Calculated properties

- tantalum(IV) carbide (Fm-3m, no. 225), free-standing (100) slab, 0.89 nm thick,, 4 atomic layers, 300 K, current along [011]: PBEsol + non-self-consistent spin-orbit coupling on rescaled r²SCAN geometries (remark: not checked against measurements) ballistic conductance per width 11.5 G₀/nm, ballistic conductance per cross-sectional area 1.00 ×10¹⁵ S/m², ratio to the bulk's ballistic conductance per area 0.930, ratio to the bulk's conductivity (at the same constant relaxation time) 0.783
- Al3Zr (I4/mmm), free-standing 0.42 nm thick (110) film, D023 structure, 3 atomic layers, both faces Al-terminated, 300 K, current along [1-1-1]: PBEsol on rescaled r²SCAN geometries (remark: not checked against measurements; partly reconstructed from the ideal cut; very sensitive to the Fermi level) ballistic conductance per width 1.52 G₀/nm, ballistic conductance per cross-sectional area 0.278 ×10¹⁵ S/m², ratio to the bulk's ballistic conductance per area 0.882, ratio to the bulk's conductivity (at the same constant relaxation time) 0.525